Calculated properties

tungsten sulfoselenide (WSeS), two-dimensional structure by PET-OMAD-S+D3(BJ) (machine-learned potential) (remark: doubtful: the cell and its end members may not have kept one structure) -> ΔE_mix vs. isostructural 2D WSe2 and 2D WS2 -4.482 meV per atom
W3Se5S, two-dimensional structure by GFN1-xTB (tight binding) (remark: doubtful: the cell and its end members may not have kept one structure) -> ΔE_mix vs. isostructural 2D WSe2 and 2D WS2 -1.892 meV per atom